Simulation summary

aqueous complexation reaction [Pd(H2O)4]2+ + NH2OH = [Pd(NH2OH)(H2O)3]2+ + H2O, ligand, in any protonation state: hydroxylamine by PBE0-D3(BJ)/SMD//B3LYP-D4 with no outer waters (remark: the same calculation in ωB97M-V/SMD missed its lab check; the method's mean absolute error on like measurements is 8.8 log units) => log10 of the binding constant at 25 °C 13.5